| Crystal | Symmetry | Method | Remark | Heat of formation [eV atom⁻¹] |
|---|---|---|---|---|
| PdRh2La2 | P4/mbm | r²SCAN-L | doubtful: it includes the strain energy of another functional's geometry | -0.70 |
| AuZnRbTe2 | Cmme | PBEsol | - | -0.49 |
| Nb5MoN6 | P-31m | r2SCAN | - | -1.04 |
| Pt3NiRh3 | Cmcm | PET-OMat-S (machine-learned potential) | - | -0.03 |
| Zn7Ag5La | C2 | r2SCAN | - | -0.09 |
| Hf5MnFe4 | P4/mmm | r2SCAN | - | -0.10 |
| Ge2Sb2SeTe4 | Cm | r²SCAN+rVV10 | doubtful: it includes the strain energy of another functional's geometry | -0.06 |
| Ga3InNi2Fe8 | Pm | PET-OMat-S (machine-learned potential) | - | -0.09 |
| Cd2Mg2S3Te | R3m | PBEsol | - | -0.85 |
| GdScSi | I4/mmm | SevenNet-l3i5 (machine-learned potential) | - | -0.67 |
| BaAg2Sb2 | P4/nmm | r²SCAN+SOC | - | -0.58 |
| In2ZnCu2SeS4 | Cm | r²SCAN+D4 | doubtful: it includes the strain energy of another functional's geometry | -0.71 |
| Fe2V5Nb | I4/mmm | MACE-MPA-0 (machine-learned potential) | - | -0.04 |
| Pt3SO3 | R-3c | SevenNet-l3i5 (machine-learned potential) | - | -0.33 |
| La6C2BiSb | Fm-3m | PBEsol | - | -0.55 |
| SrCa5Ni3Si9 | Amm2 | PBEsol | - | -0.52 |